DFT results

e + NiClBr → Br + NiCl+ + 2e (dissociative ionization, gas phase); CCSD(T)//ωB97X-D3(BJ) (remark: not checked against measurements); thermochemical threshold energy at 0 K: 12.52 eV
gas-phase dissociative ionization e⁻ + NiCpF → NiF + Cp⁺ + 2 e⁻; B2GP-PLYP-D3(BJ)//ωB97X-D3(BJ) (remark: not checked against measurements); thermochemical threshold energy at 0 K: 11.39 eV